With r²SCAN, we obtain for an O atom (bonded to 3 Ga; 2.69 Å from the defect) at an O vacancy (charge 0; the missing O was bonded to 3 Ga; nearest metals Ga at 1.4 Å, Ga at 1.7 Å, Ga at 2.1 Å, Ga at 3.5 Å and Ga at 3.5 Å) in a-In–Ga–Zn–O with cation ratio In:Ga:Zn = 1:3:2 (remark: not checked against measurements; a learned potential made the glass; with the core hole its sign may differ) a ΔE$_{B}$(O 1s, initial state) with respect to the pristine-film O average of 0.12 eV and an O 1s binding energy shift in the initial-state approximation, relative to the same atom without the defect of 0.19 eV.
Calculations on the reaction SiH3Cl* → SiH3* + Cl* on Si-terminated ZrSi2(021) (axes c < a < b) with harmonic transition-state theory on rev-vdW-DF2 (remark: this method missed its lab check on barriers; DFT didn't follow the whole path) yield a decadic logarithm of the forward rate coefficient in s⁻¹ at 200 °C of 10.7, a decadic logarithm of the forward rate coefficient in s⁻¹ at 300 °C of 10.9, a decadic logarithm of the forward rate coefficient in s⁻¹ at 400 °C of 11.1, a log₁₀(k_−1/s⁻¹), reverse step, per site with θ = 1 for each reacting adsorbate, T = 300 °C of -2.0 and a reactive sticking coefficient at 300 °C (log10) of -0.9.
Calculations on a Ge dangling bond backed by two Si and one Ge near the interface of SiO$_{2}$ on relaxed Si$_{0.5}$Ge$_{0.5}$(001) (0.5 Å into the Si0.5Ge0.5 from interface 2, total charge 0, reaction: Ge• + H2 → Ge-H + H) with r²SCAN (remark: one path at one site in one model; the released atom ends up bonded, not free; more than one step, with one saddle converged; the same calculation in HSE06 missed its lab check) yield a forward activation energy of 1.48 eV.
Calculations on a 2-atom Zn cluster on bare monoclinic HfO2(-111) (unreacted with the surface) with r2SCAN+rVV10 (remark: this method missed its lab check) yield an energy of the heaped or upright form less the flat-lying form of 0.26 eV.
With r2SCAN+rVV10//rev-vdW-DF2, we obtain for CO adsorbed on Rh(111) precovered with 9.9 O per nm² (1.01 nm² cell) (remark: the same calculation in rev-vdW-DF2 missed its lab check on clean surfaces; the layer rearranges into a higher form than its reference, and a lower one may exist; the search may have missed a lower arrangement of the layer; the slab's lower magnetic state isn't used) an adsorption energy, with more negative values meaning stronger binding of -1.39 eV and an adsorption energy penalty vs. the clean surface (positive = weaker binding) of 0.91 eV.
With r²SCAN, we obtain for Re solute at the CSL-matched Mo(110)‖Ru(0001) interface (area per solute 1.05 nm², surface cell ratio 15:16, relative rotation 24.7°, residual Ru strain 3% / 0.9%) (remark: not checked against measurements; an idealized interface, with no sites tried inside the Ru) a segregation energy at the most stable site, relative to a substitutional site in bulk Mo (negative = favorable segregation) of -0.11 eV.
Calculations on an O atom (in NO; bonded to N) of reacted FNO (split into F (on Cu) and NO (on Cu)) on Cu(111) (clean surface) (adsorbed at a surface density of 1.14 × 10¹⁴ per cm²) with r2SCAN on r2SCAN+rVV10 geometries (remark: other products may be lower) yield a ground-state partial charge on O from Bader analysis of -0.41 e, a Bader charge on core-ionised O, counting the hole's positive charge of -0.46 e and an increase in the adsorbate's Bader electron population with the core hole (an overestimate of the charge transfer) of 1.09.
Calculations on CO adsorbed on Ru(10-11) with rev-vdW-DF2 (remark: this method missed its lab check on binding energies) yield an adsorption Gibbs free energy ΔG$_{ads}$(T, p) at T = 200 °C and p = 10 Pa, harmonic approximation of -1.04 eV, an adsorption Gibbs free energy ΔG$_{ads}$(T, p) at T = 300 °C and p = 10 Pa, harmonic approximation of -0.80 eV and an adsorption Gibbs free energy ΔG$_{ads}$(T, p) at T = 400 °C and p = 10 Pa, harmonic approximation of -0.57 eV.
With a mean-field microkinetic model on r2SCAN+rVV10//rev-vdW-DF2 (worse than guessing on published processes), we obtain for thermal ALD of Ir on Ir(211) from Ir(C2H4)2Cp, then O3, then H2 (doses: 10 Pa for 2 s then 100 Pa for 10 s then 100 Pa for 10 s, with 5 s purges) (remark: this model missed its lab check; every site acts as a step edge in the model; the precursor already loosens a ligand as it lands; the model has no sink for the precursor's carbon, so any that stays limits growth; no growth of Ir; that may be false, as this functional puts deposition too far uphill; a gap in growth may be false, as a full layer can jam in the model) a net GPC (Ir, 100 °C) of 0.00 atoms/nm² and a net GPC (Ir, 200 °C) of 0.00 atoms/nm².
With RPBE//r2SCAN+rVV10, we obtain for the reaction Co(PF3)3* → Co(PF3)3(g) at the added Co atom (originally bonded to 3 Co) on Co(0001) with an adatom (1.31 nm² cell) (remark: not checked against measurements; a state may be metastable) an energy required for desorption of the etch product of 1.78 eV.
Calculations on the gas-phase reaction AlCl2(OSiMe3) → AlCl2 + OSiMe3 with ωB97M(2)//PBE0-D3(BJ) (remark: not checked against measurements) yield a bond strength as the dissociation enthalpy at T = 298 K of 555.4 kJ/mol.
Calculations on tetragonal (P42/nmc) Hf$_{0.5}$Zr$_{0.5}$O$_{2}$ co-doped with Al on 12.5% and Si on 6.25% of the cation sites, with compensating vacancies on 3.12% of the O sites (0 GPa, Hf$_{13}$Zr$_{13}$Al$_{4}$Si$_{2}$O$_{62}$ quasirandom supercell, single configuration) with HSE (remark: the same calculation in r2SCAN+rVV10 missed its lab check; the tetragonal cell is distorted, and is tetragonal only on average; linear only in small fields) yield a tr(ε^S)/3 (static, relative) of 23.7, a lowest eigenvalue of the clamped static dielectric tensor of 19.1, a middle principal static relative permittivity at fixed strain of 25.3 and a highest principal static k value at fixed strain of 26.8.
Calculations on a suspended (11-20)-oriented film, 1.78 nm in thickness, of hexagonal Os (space group P6$_{3}$/mmc) (13 ML thick) with RPBE on rescaled r2SCAN geometries (remark: this method missed its lab check on elements' work functions; the relaxation wasn't fully converged) yield an electron work function of 4.62 eV.
Calculations on interstitial Mo in zinc-blende GaSb (space group F-43m) (with the pure elements as reservoirs) with rev-vdW-DF2 with HSE06 band edges (remark: an unsure finite-size correction; a lower state may be missing; not checked against measurements) yield a formation energy with the Fermi level at midgap of 3.43 eV and an equilibrium charge state for a mid-gap Fermi level of 0.00 e.
With r2SCAN+rVV10//rev-vdW-DF2, we obtain for I2* ⟶ 2 I* on NbSi$_{2}$(10-12) with Si termination (remark: the same calculation in rev-vdW-DF2 missed its lab check; the saddle is mainly another motion than the bond's breaking) an activation barrier relative to the adsorbed reactant of 0.04 eV and an apparent activation energy relative to the gas-phase reactant of -0.69 eV.
Calculations on an O atom (neighbours Zn at 2.00 Å (which has 4 O), Zn at 2.00 Å (3 O), Zn at 2.03 Å (4 O), In at 2.19 Å (6 O); 2.61 Å from the defect) at interstitial H (charge -1; as H on metal; nearest metals Zn at 1.7 Å, Zn at 1.7 Å, In at 2.7 Å, In at 3.0 Å and Zn at 3.0 Å) in amorphous In-Zn oxide (In:Zn = 1:5) with LAK ΔSCF on r2SCAN geometries (remark: not checked against measurements; a learned potential made the glass; usually not the lowest form at this charge; without the cell's charged background, about 0.2 eV higher per unit of positive charge) yield an O 1s XPS binding energy shift vs. the mean over O atoms in the defect-free film of -0.25 eV.
With PBE0-D3(BJ)//ωB97X-D3(BJ), we obtain for the electron-attachment-induced cleavage of vapor-phase WO$_{2}$F$_{2}$ into neutral WO$_{2}$F and the atomic fluorine anion (remark: not checked against measurements) a thermodynamic threshold energy at 0 K of 2.75 eV.
Calculations on an In atom (bonded to 6 O; 3.48 Å from the defect) at an O vacancy (charge 0; the missing O was bonded to 2 In and 1 Ga; nearest metals Ga at 1.6 Å, In at 1.7 Å, In at 2.5 Å, In at 3.5 Å and In at 3.5 Å) in amorphous InGaZnO$_{4}$ cooled from the melt at 270 K/ps with r²SCAN (remark: not checked against measurements; a learned potential made the glass; with the core hole its sign may differ) yield a ΔE$_{B}$(In 1s, initial state) with respect to the pristine-film In average of -0.24 eV and an In 1s binding energy shift in the initial-state approximation, relative to the same atom without the defect of 0.01 eV.
Calculations on an O atom (bonded to 3 In; 1.68 Å from the defect) at interstitial H (charge +1; as a hydroxyl; nearest metals In at 2.5 Å, In at 2.6 Å, In at 2.7 Å, In at 2.7 Å and In at 3.0 Å) in amorphous In-Ga-Zn oxide (In:Ga:Zn = 5:1:3) with HSE06 on r2SCAN geometries (remark: such values missed their lab check; a learned potential made the glass) yield an oxygen-17 quadrupolar coupling C_Q of -4.31 MHz.
Calculations on solid In(C15H27P2) (C15H27P2 has SMILES CC(C)(C)c1pc(C(C)(C)C)c(C(C)(C)C)[p-]1) (molecular crystal in P-1 with Z = 2 in the primitive cell, ordered approximant of a disordered structure) with rev-vdW-DF2 yield an average indium–phosphorus bond length of 2.955 Å, a min. intermol. C-H dist. of 2.71 Å, a closest intermolecular H···H contact of 2.19 Å, a min. intermol. P-H dist. of 3.09 Å and a min. intermol. In-P dist. of 3.85 Å.
Calculations on a Zn atom (bonded to 4 O; 2.70 Å from the defect) at interstitial H (charge -1; as a hydroxyl; nearest metals In at 2.3 Å, Zn at 2.4 Å, Zn at 2.6 Å, In at 2.7 Å and Zn at 2.7 Å) in amorphous In-Zn mixed oxide with a molar In-to-Zn ratio of 1:3 with LAK on r2SCAN geometries (remark: such values missed their lab check; a learned potential made the glass; it may ionize in a larger cell; metals trap two of the electrons, and in HSE06 such forms are almost never as stable as charge +1) yield a ⁶⁷Zn quadrupolar coupling constant C_Q of 26.2 MHz.
Calculations on dissociative electron capture by CF$_{3}$CF=CHF in the gas phase to give CF$_{3}$CCHF⁻ and atomic fluorine (parent molecule: (Z)-1,2,3,3,3-pentafluoropropene) with CCSD(T)//ωB97X-D3(BJ) (remark: not checked against measurements) yield a thermodynamic threshold energy at 0 K of 2.52 eV.
With rev-vdW-DF2//r2SCAN+rVV10, we obtain for the reaction [C4H12NSi]* + Mo(PhEt)2 → [C4H12NSi]Mo(PhEt)* + PhEt (Mo(PhEt)2 = bis(ethylbenzene)molybdenum) at a full inhibitor layer of bis(dimethylamino)dimethylsilane (bound by SiMe2(NMe2)2 + H* → SiC4H12N* + C2H7N; 1.8 per nm²) on amorphous Al$_{2}$O$_{3}$ with 7.2 OH per 100 Å² of surface (supercell area of 1.11 nm²) (remark: not checked against measurements; crowded by its periodic images; from a constrained structure, not a true saddle; one patch of a glass that a learned potential made; the slab has a lower form) a surface reaction barrier starting from the adsorbed state of 2.09 eV.
Calculations on an O atom (neighbours Ga at 1.83 Å (which has 3 O), In at 2.16 Å (5 O), In at 2.21 Å (6 O); 2.78 Å from the defect) at an O vacancy (charge +1; the missing O was bonded to 1 In, 1 Ga and 1 Zn; nearest metals Ga at 1.9 Å, In at 2.1 Å, Zn at 2.1 Å, Zn at 3.4 Å and Ga at 3.5 Å) in a-In–Ga–Zn–O with cation ratio In:Ga:Zn = 1:2:1 with r²SCAN (remark: a learned potential made the glass; this form is never the stable one in HSE06) yield a s-orbital spin population in the atom's PAW sphere of 0.007 electrons and a p-electron spin moment of the atom within its PAW sphere of 0.093 electrons.